Computed values

GeSb2Te4 (GST-124) in R3m, hafnium-on-antimony substitution (Hf(Sb))
functional: a hydrogen-like model (on r²SCAN+rVV10's band mass)
remark: a hydrogen-like estimate
deepest defect transition level measured from the nearer of the VBM and CBM (HSE06): 0.00 eV
Hf donor level below the conduction band minimum (HSE06): 0.00 eV

V2O5 (divanadium pentoxide) in Pnma, interstitial scandium atom (Sc(i))
functional: the study of a defect in HSE06 (with r²SCAN+rVV10's lattice and size correction)
deepest defect transition level measured from the nearer of the VBM and CBM (HSE06): 1.54 eV